## one Ne atom on free-standing monolayer 1H-MoS2 with O in place of one S of the upper face
HSE06-D3(BJ) on r²SCAN+rVV10 geometries results
remark: r2SCAN+rVV10 missed its lab check on the few such cases measured; bonds of the sheet break open; new bonds form within the sheet; assumes that the spin changes freely; partly strain, at r2SCAN+rVV10's lattice constant
barrier to pass through the sheet from its physisorption well on the upper side: 8.35 eV